Computed values

Task: estimate the PET-OMAD-S (machine-learned potential) result for In6PSb5 [P-3m1].
Answer: GH 16.89 GPa, VRH Young's modulus 45.95 GPa, C11 81.34 GPa, C12 34.35 GPa, C13 48.09 GPa and C33 69.69 GPa

Task: estimate the SevenNet-0 (machine-learned potential) result for ordered AlP0.5As0.5 [R3m].
Answer: GH 36.18 GPa, VRH Young's modulus 94.72 GPa, C11 134.7 GPa, C12 57.53 GPa, C13 52.53 GPa and C33 149.9 GPa

Task: estimate the PET-MAD-S 1.6+D3(BJ) (machine-learned potential) result for In5GaSe6 [Cm] (remark: without LO-TO splitting).
Answer: highest optical phonon frequency at Γ 259 cm-1

Q: What does DFT-PBEsol give for a neutral titanium vacancy in TiSiC2 [R3m] (28-atom cell, chemical potentials of the pure elements) (remark: doubtful: it includes the strain energy of another functional's geometry)?
A: The E_f is 7.8 eV.